r²SCAN-D4//ωB97X-D3(BJ) run on gas-phase dissociative electron attachment e⁻ + ZnEt(OiPr) → Zn(OiPr) + C2H5⁻ (remark: not checked against measurements) finished: thermodynamic threshold energy at 0 K = 3.15 eV
PBEsol on r²SCAN geometries run on Al atom occupying an Ru site in amorphous Ru₇₀Ta₃₀, site-averaged (remark: the same calculation in r2SCAN missed its lab check; a learned potential made the glass; sites were chosen for an easy hop of the host's atom) finished: E_a(vacancy hop) − E_a(Ru self-hop), from barrier difference minus vacancy binding = -0.42 eV
r2SCAN meta-GGA run on Si at the [11̄0] Σ11 (113) symmetric tilt grain boundary in bcc Mo, energetically preferred interstitial position, 0.99 nm² of boundary area per solute atom (remark: this method missed its lab check) finished: segregation energy ΔE_seg from a bulk Mo substitutional site (negative if bound) = -0.28 eV
r²SCAN with semicore states run on amorphous Ga₂O₃ (a-Ga₂O₃), Ga atom (bonded to 5 O at 1.89 to 2.00 Å), pristine structure from quench run 1 (remark: such values missed their lab check; a learned potential made the glass) finished: ⁷¹Ga QCC (C_Q) = 20.3 MHz
optB88-vdW//rev-vdW-DF2 run on SiH₄(ad) + Cl(ad) → SiH₃(ad) + HCl(ad) on RhSi(011) (MnP prototype, Si termination, b < a < c) (remark: not checked against measurements) finished: ΔE_rxn (species adsorbed separately) = 0.40 eV
RPBE run on L10 PtCd finished: lattice constant a = 3.0312 Å, lattice parameter c = 3.9171 Å
r2SCAN meta-GGA run on P21/c monoclinic phase of Hf₀.₅Zr₀.₅O₂ with Sc dopants at 6.25% of cation sites and charge-neutralizing O vacancies at 1.56% of sites, coherent with the (001) plane of the polar phase at -3% biaxial strain, in its own most stable orientation, one SQS supercell (Hf₁₅Zr₁₅Sc₂O₆₃) (remark: not checked against measurements) finished: smallest of the three pseudocubic lattice parameters = 4.899 Å, median of the three pseudocubic lattice parameters = 5.099 Å, long-axis lattice parameter of the pseudocubic cell = 5.430 Å
PBEsol ΔSCF on HSE06 geometries run on HfO2/SiO2 on Si0.75Ge0.25(001) strained to Si, Ge atom (bonded to 3 Si at 2.36 to 2.40 Å and 1 Ge at 2.42 Å; 5.9 Å into the Si0.75Ge0.25 from the Si0.75Ge0.25/SiO2 interface at the channel's upper face) in a stack (remark: atoms' shifts narrowly missed their lab check; one small model of the interface; the alloy is an ordered stand-in) finished: E_B − ⟨E_B⟩ for Ge 2p (average taken inside the Si₀.₇₅Ge₀.₂₅) = 0.01 eV, initial-state Ge 2p CLS (vs. Si₀.₇₅Ge₀.₂₅ interior average) = 0.01 eV, Ge 2p binding-energy shift due to final-state effects (reference: average line inside the Si₀.₇₅Ge₀.₂₅) = 0.00 eV
HISS + one-dimensional multiphonon theory with HSE06 coupling run on β-trisilicon tetranitride (P6₃/m), Os on the Si site (Os_Si), spin state with total moment 0 μB for defect charge 0 and 1 μB for defect charge -1 (remark: from an extrapolated curve; depends on where the coupling is taken; such values missed their lab check badly, and real capture can be far faster) finished: electron-capture cross section of the 0 charge state at 300 K, direct multiphonon process = 7e-23 cm²
LAK on r²SCAN geometries run on InGaZnO₄ in a low-density amorphous state at 5.53 g/cm³, O atom (bonded to 3 In and 1 Ga; 3.82 Å from the defect) at an O vacancy holding one H (charge +1; as H on metal; the missing O was bonded to 3 In and 1 Ga; nearest metals Ga at 1.9 Å, In at 2.5 Å, In at 2.5 Å, In at 2.6 Å and Ga at 3.3 Å) (remark: such values missed their lab check; a learned potential made the glass) finished: electric quadrupole coupling constant C_Q of the O-17 nucleus = -2.03 MHz
HISS run on baddeleyite-type hafnium dioxide, O-site vacancy (V_O), at the O site with 3 Hf neighbors (average distance 2.08 Å), spin moment 0 μB in the +2 charge state and 1 μB in the +1 charge state (remark: the host also self-traps holes; such barriers missed their lab check, and real ones can be far lower) finished: classical barrier to hole trapping by the defect in charge state +1, from configuration-coordinate curves = 1.86 eV, Marcus barrier for hole capture in charge state +1 = 1.55 eV
rev-vdW-DF2//r²SCAN+rVV10 run on bare Cu(111), reaction Hf(NMe2)4 → Hf(NMe2)3* + NMe2* (Hf(NMe2)4 = tetrakis(dimethylamido)hafnium) at a full inhibitor layer of HCOOH (bound by HCOOH → CHO2* + ½ H2; 6.7 per nm²), 1.48 nm² cell (remark: not checked against measurements; the inhibitors move aside, over an unknown barrier) finished: energy of the adsorbed products relative to the separated reactants = -1.02 eV
harmonic transition-state theory on rev-vdW-DF2 run on the reaction CHNH* → CNH* + H* on Si-terminated tetragonal WSi2(112) (remark: this method missed its lab check on barriers; the surface itself rearranges; the barrier may be too low, as DFT didn't follow the whole path) finished: log10 of the forward rate constant in s⁻¹ at 200 °C = 2.6, log10 of the forward rate constant in s⁻¹ at 300 °C = 4.4, log10 of the forward rate constant in s⁻¹ at 400 °C = 5.7, log10(k_rev/s⁻¹) at 300 °C, per site at unit coverages = 3.9
DFT (PBEsol) run on H at the Rh(111)/TiN(001) coincidence interface, one impurity atom per 1.00 nm², near-coincidence match of 16:11 surface cells, in-plane rotation 4.3°, misfit accommodated by straining TiN 2.4% and -0.8% (remark: the same calculation in r2SCAN missed its lab check; an idealized interface, with no sites tried inside the TiN) finished: free-surface minus interface segregation energy per solute atom (Rice-Wang, negative = embrittling), with the solute on the Rh fracture surface = -0.55 eV
transition-state theory on rev-vdW-DF2//r²SCAN+rVV10 run on Si(100)-(2×1) with Cl-Si-Si-Cl surface dimers (one Cl per dimer atom), reaction Cl* + Si2H6 → H* + SiH2(SiH3)Cl, supercell area 1.18 nm², p_gas = 10 Pa (remark: this method missed its lab check on sticking probabilities; a lower, reacted state exists) finished: log10 of the site-normalised net rate (s⁻¹) at 150 °C, parallel reactions not considered = -14.8, log10 of the site-normalised net rate (s⁻¹) at 250 °C, parallel reactions not considered = -11.9, log10 of the site-normalised net rate (s⁻¹) at 350 °C, parallel reactions not considered = -9.9, log10 of the site-normalised net rate (s⁻¹) at 450 °C, parallel reactions not considered = -8.4
harmonic transition-state theory on rev-vdW-DF2 run on reaction Ru(dmbd)(CO)3* → Ru(CO)3* + dmbd* on Ru(0001) precovered with 7.5 H per nm², 1.59 nm² cell, dmbd: 2,3-dimethylbutadiene (remark: this method missed its lab check on clean surfaces' barriers; DFT didn't follow the whole path; may be too fast, as any rise to the separated fragments isn't counted) finished: log10 of the reactive sticking coefficient at 300 °C, neglecting site blocking by the layer = 0.0
r²SCAN ΔSCF run on amorphous oxide with a metal composition of In:Ga:Zn = 2:3:1, Ga atom (with a share of the trapped electrons; neighbours O at 1.84, 1.87 and 2.29 Å; nearest metal Ga at 2.48 Å; 1.45 Å from the defect) at an O vacancy (charge 0; the missing O was bonded to 1 In and 2 Ga; nearest metals Ga at 1.4 Å, Ga at 1.7 Å, In at 2.3 Å, Ga at 3.5 Å and Zn at 3.6 Å) (remark: not checked against measurements; a learned potential made the glass) finished: Ga 2p XPS binding energy shift vs. the mean over Ga atoms in the defect-free film = -0.02 eV
scalar-relativistic PBE0 run on titanium–iridium neutral-atom pair in isolation, lowest electronic state found, head-on collision, vs. center-of-mass energy (remark: not checked against measurements; lacks spin-orbit coupling, which matters here) finished: minimum interatomic separation R_min in a collision at 1 eV = 1.560 Å, minimum interatomic separation R_min in a collision at 3 eV = 1.516 Å, minimum interatomic separation R_min in a collision at 10 eV = 1.414 Å, minimum interatomic separation R_min in a collision at 30 eV = 1.264 Å, minimum interatomic separation R_min in a collision at 100 eV = 1.052 Å
DFT (PBEsol) run on diffusive transport of carbon in the bulk of rhodium (remark: the same calculation in r2SCAN missed its lab check) finished: substitutional carbon energy relative to the most stable carbon state there = 1.56 eV, relative stability of the C interstitial (energy above the lowest-energy C state there) = 0.00 eV
transition-state theory on rev-vdW-DF2//r²SCAN+rVV10 run on pristine TiN(100), reaction SiMe2(tBu)(NMe2) → SiMe2(tBu)* + NMe2* (SiMe2(tBu)(NMe2) = (tert-butyl)(dimethylamino)dimethylsilane), supercell area 1.16 nm², p_gas = 10 Pa (remark: this method missed its lab check on sticking probabilities) finished: Arrhenius E_a of the reaction from the adsorbed state at 250 °C = 1.60 eV, decadic logarithm of the rate coefficient in s⁻¹ for reaction out of the adsorbed state at 250 °C = -2.4, common logarithm of the rate coefficient for the reverse process (per second) at 250 °C = 2.2, log10(forward TOF / s⁻¹) at 250 °C, without the back reaction = -10.5
a collision-limit estimate on ωB97M-V//PBE0-D3(BJ) run on gas-phase reaction BiMe2(iPr) → BiMe2 + iPr (remark: not checked against measurements) finished: log10 k_∞ (s⁻¹), upper bound, 200 °C = -0.9, log10 k_∞ (s⁻¹), upper bound, 300 °C = 2.7, log10 k_∞ (s⁻¹), upper bound, 400 °C = 5.2
r2SCAN meta-GGA run on amorphous In-Ga-Zn oxide (In:Ga:Zn = 1:2:1), O atom (bonded to 3 In and 1 Zn; 3.88 Å from the defect) at an O vacancy (charge 0; the missing O was bonded to 1 In, 1 Ga and 1 Zn; nearest metals Ga at 1.6 Å, Zn at 1.8 Å, In at 2.0 Å, Zn at 3.4 Å and Ga at 3.5 Å) (remark: not checked against measurements; a learned potential made the glass; with the core hole its sign may differ) finished: O 1s XPS binding energy shift (initial-state approximation) referenced to the mean of all O sites in the defect-free film = 0.26 eV, defect-induced initial-state shift in the O 1s binding energy of the same atom = -0.02 eV
r²SCAN + Boltzmann transport with a constant mean free path run on B2 RhZn, cell and coordinates from the r²SCAN meta-GGA (remark: not checked against measurements) finished: transverse ordinary magnetoresistance Δρ/ρ_0 (three-axis mean, B × mean free path = 100 T·nm) = 0.19 %, transverse ordinary magnetoresistance Δρ/ρ_0 (three-axis mean, B × mean free path = 1000 T·nm) = 8.7 %, longitudinal orbital MR ratio [ρ(B) − ρ(0)]/ρ(0) at Bℓ = 100 T nm, three-axis mean = 0.071 %, longitudinal orbital MR ratio [ρ(B) − ρ(0)]/ρ(0) at Bℓ = 1000 T nm, three-axis mean = 1.9 %
r2SCAN meta-GGA run on CoSi₂ (cobalt disilicide) (Fm3̄m), freestanding (111) thin film (t = 1.12 nm), 11 atomic layers, symmetric Si termination, as-cut d_12 = 1.53 Å to the subsurface Si layer, T = 300 K, I ∥ [101̄] (remark: not checked against measurements) finished: ballistic conductance divided by width (G_b/W) = 10.3 G₀/nm, G_ballistic/A = 0.709 ×10¹⁵ S/m², specific ballistic conductance (G/A) divided by its bulk value = 0.888, σ/σ_bulk in the constant relaxation time approximation with τ = τ_bulk = 0.636
r²SCAN-D4//ωB97X-D3(BJ) run on gas-phase dissociative attachment of an electron to [InCl₃]2 (ionic fragment: InCl₃⁻, neutral fragment: InCl₃) (remark: not checked against measurements) finished: thermodynamic threshold energy at 0 K = -1.21 eV
detailed balance with unit sticking on r²SCAN+rVV10//rev-vdW-DF2 run on cyclo[CH2CH2CH2CH2CH2] adsorbed on Co(0001) (remark: the same calculation in rev-vdW-DF2 missed its lab check on binding energies) finished: log10 k_des (s⁻¹) at 200 °C = 9.5, log10 k_des (s⁻¹) at 300 °C = 10.5, log10 k_des (s⁻¹) at 400 °C = 11.2
ωB97M(2)//PBE0-D3(BJ) run on gas-phase reaction Al(iPr-amd)Cl2 → Al(CH3)Cl2 + CH3CH(CH3)NCNCH(CH3)CH3, iPr-amd: N,N'-diisopropylacetamidinate (remark: not checked against measurements) finished: molar enthalpy of reaction at 298 K = 285.0 kJ mol⁻¹
B2GP-PLYP-D3(BJ)//ωB97X-D3(BJ) run on gaseous MgI, name: magnesium monoiodide (remark: not checked against measurements) finished: vertical ionization energy = 7.45 eV, ionization energy (adiabatic) = 7.44 eV, EA_vert = 1.43 eV, adiabatic EA = 1.65 eV, vertical detachment energy (VDE) of the anion = 1.74 eV
a collision-limit estimate on ωB97M-V//PBE0-D3(BJ) run on the gas-phase reaction NiBr → Ni + Br (remark: not checked against measurements; a ground state's spin is unsure) finished: log10 k_∞ (s⁻¹), upper bound, 200 °C = -20.1, log10 k_∞ (s⁻¹), upper bound, 300 °C = -14.0, log10 k_∞ (s⁻¹), upper bound, 400 °C = -9.7
LAK on r²SCAN geometries run on amorphous In-Ga oxide (In:Ga = 3:1), O atom (bonded to 1 In and 2 Ga at 1.84 to 2.16 Å), defect-free, quenched sample 2 (remark: such values missed their lab check; a learned potential made the glass) finished: electric quadrupole coupling constant C_Q of the O-17 nucleus = 5.05 MHz
r²SCAN+rVV10//PBE0-D3(BJ) run on gas-phase reaction SiH3OH → SiHOH + H2 (remark: the same calculation in ωB97M-V missed its lab check on main-group barriers) finished: activation enthalpy of an individual reaction step at 298 K = 250.4 kJ mol⁻¹
HSE06 on r²SCAN geometries run on amorphous In-Zn-O with In:Zn = 1:5, Zn atom (bonded to 4 O; 2.39 Å from the defect) at interstitial H (charge -1; as a hydroxyl; nearest metals Zn at 2.4 Å, Zn at 2.5 Å, In at 2.6 Å, Zn at 2.7 Å and In at 2.9 Å) (remark: such values missed their lab check; a learned potential made the glass; it may ionize in a larger cell; metals trap two of the electrons, and in HSE06 such forms are almost never as stable as charge +1) finished: ⁶⁷Zn NMR quadrupolar coupling parameter C_Q = 15.7 MHz